Compound; Space group; Case; Functional; Remark; Result; experiment
C40 VSi2; P6222; (10-11) surface, ending in 2 Si over Si; r2SCAN; -; vacuum work function 5.1 eV; VSi2 (P6222): work function 3.2 eV (298 K)
Ba3FeSbO7; I4mm; neutral vacant iron site, under iron-rich conditions; r2SCAN+U; -; change in net magnetisation 2 Bohr magnetons; -
Tl4S3; P21/c; (110) surface, ending in 3 Tl over TlS2, from the bulk band edges; HSE06; -; electron affinity χ 3.4 eV; -
lanthanum yttrium oxide (LaYO3); Imma; (010)-oriented surface, a half-occupied layer of LaO termination above O, from the bulk band edges; HSE06; -; IP 4.2 eV; -
InGaZnO4; P2/m; Sn on Ga's site next to a vacancy of In, an ordered alloy; HSE06; "Sn_Ga–v_In(-2) can rearrange into a lower defect; Sn_Ga–v_In can rearrange into a lower defect"; "Eb (energy cost of separating the pair) for EF at midgap 0.94 eV; Eb (energy cost of separating the pair) for EF at the CBM 0.94 eV"; -
Cr6C2N; P-31m; (0001)-oriented surface, a half-occupied layer of N termination above 2 Cr; r2SCAN; -; vacuum work function 5.0 eV; -
Hf2N2S; P-3m1; (10-10)-oriented surface, a half-occupied layer of S termination above HfN; r2SCAN; -; mean in-plane tensile surface stress 0.4 N/m; -
dichromium phosphide (Cr2P); P-62m; -; r2SCAN; -; E_f -0.4 eV atom⁻¹; -